First-principles data

## monoclinic HfO2, Si_Hf-N_O, q = +3, 3-coordinate O site, point group C1
r²SCAN results
⟨d(N–O)⟩ over 2 O neighbors of the defect N: 1.437 angstrom
⟨d(Si–O)⟩ over 3 O neighbors of the defect Si: 1.742 angstrom
net integrated spin magnetization: 0 Bohr magnetons